First-principles data

Crystal, Space group, System, Theory, Surface energy [J/m²]
Zr₂Ir₂Zn, No. 71, (0 0 1) surface plane, r2SCAN meta-GGA, 2.0
CeMg₂Si₂, No. 123, (2 1 1) surface plane, r2SCAN meta-GGA, 1.2
hexagonal ReB2, P63/mmc, (10-10) surface, r2SCAN+rVV10, 3.7
D022 TaNi₃, -, "(1 1 0) surface plane, spin-paired calculation", r2SCAN+rVV10, 3.3
Sr₂CuO₂Cl, No. 166, (10-14) surface plane, r2SCAN+rVV10, 0.7
CaIr₂Ge₂, No. 139, "(0 0 1) surface plane, another cut of the same face", r2SCAN+rVV10, 1.2
Ba2CuO2I, R-3m, (10-11) surface, r2SCAN+rVV10, 0.6
NbSi₃₁, No. 217, (1 0 0) surface plane, r2SCAN meta-GGA, 1.4
ScIn3, I4/mmm, (110) surface, r2SCAN+rVV10, 1.1
LiIrIn₂, No. 225, "(1 1 1) surface plane, another cut of the same face", r2SCAN meta-GGA, 0.9
Sc₂Au, No. 62, (1 0 2) surface plane, DFT-LDA, 1.6
Pa₃Al, No. 139, (1 1 2) surface plane, r2SCAN+rVV10, 1.8
Sc₂Au₂Sn, No. 127, (2 1 0) surface plane, r2SCAN meta-GGA, 1.2
Ce₂SbTe, No. 123, (0 0 1) surface plane, r2SCAN+rVV10, 0.7
ZrCu₂Zn, No. 225, (2 1 1) surface plane, r2SCAN+rVV10, 2.1
tetragonal Mo₂B, No. 140, (1 1 2) surface plane, r2SCAN+rVV10, 3.6
Os₂B₃, No. 194, (10-12) surface plane, r2SCAN+rVV10, 3.5